LuScSiGeO7 [P1] by r2SCAN meta-GGA (remark: doubtful: it includes the strain energy of another functional's geometry) => energy relative to the composition-weighted average of LuScSi$_2$O$_7$ and LuScGe$_2$O$_7$ in their C2 forms 6.205 meV atom⁻¹